{"formula": "SnSi₅", "sg": "P3m1", "case": "+2.4% isotropic strain within the (0001) plane", "xc": "PET-OMAD-S (machine-learned potential)", "min. optical phonon freq. at Γ (imag. as negative) [1/cm]": 59.43}
{"formula": "wurtzite MgO", "sg": "P63mc", "xc": "PET-OMAD-S (machine-learned potential)", "isotropic shear modulus μ (Hill approximation) [GPa]": 41.47, "Young's modulus (Voigt–Reuss–Hill average) [GPa]": 111.0, "c11 [GPa]": 192.1, "c12 [GPa]": 106.2, "c13 [GPa]": 96.96, "c33 [GPa]": 111.0, "experiment": "MgO (Fm-3m): shear modulus 131 GPa, Young's modulus 310 GPa (ceramic, typical value)"}
{"formula": "SnBi2S2Te2", "sg": "I-4m2", "xc": "rSCAN", "calculated energy band gap [eV]": 0.00}
{"formula": "Pt₈In₂Te", "sg": "P4/mmm", "case": "-3% isotropic strain within the (001) plane", "xc": "DFT-PBEsol", "cell volume per atom [Å3/atom]": 16.5}